At the DFT-LDA level, a 2D slab of Mo2SSe3 [P2/m, No. 10] (2 layers thick) shows an ionization potential of 5.14 eV.
At the r2SCAN meta-GGA level, a (11-20)-oriented surface of MgScGaO4 [R3m, No. 160] (6.6 Å slab) shows an ionization potential of 6.10 eV.
According to optB88-vdW, a 2D slab of SnScSbTe4 has an ionization potential of 4.73 eV.
According to GGA-PBE, a (11-20)-oriented surface of SrCa3O4 [R-3m, No. 166] (5.2 Å slab) has an ionization potential of 3.07 eV.
According to revTPSS, a (110)-oriented surface of RhTaO4 [I41md, No. 109] (7.1 Å slab) has an ionization potential of 6.55 eV.
At the GGA-PBEsol level, a (100)-oriented surface of CdHg4S5 [Imm2, No. 44] (4.2 Å slab) shows an ionization potential of 5.59 eV.
At the PBE+D3(BJ) level, a 2D slab of β-InSe [P63/mmc, No. 194] (2 layers thick) shows an ionization potential of 5.66 eV.
At the GGA-PBEsol level, a (001)-oriented surface of tetragonal NaBH4 [P42/nmc, No. 137] (5.8 Å slab) shows an ionization potential of 6.77 eV.
According to GGA-PBEsol, a (11-20)-oriented surface of In2GaSb3 [P3m1, No. 156] (9.0 Å slab) has an ionization potential of 4.59 eV.
According to GGA-PBE, a 2D slab of Si4H (outermost H replaced by Cl) has an ionization potential of 5.75 eV.
At the GGA-PBE level, a (11-20)-oriented surface of Pb5S4Se [R-3m, No. 166] (6.4 Å slab) shows an ionization potential of 4.27 eV.
Measurements on SnO (P4/nmm) find an ionisation energy of 4.65 eV (film, p-type, measured in air, photoelectron spectroscopy in air). At the DFT-LDA level, a sheet of SnO [Pmn21] (3 layers) shows an ionization potential of 5.22 eV.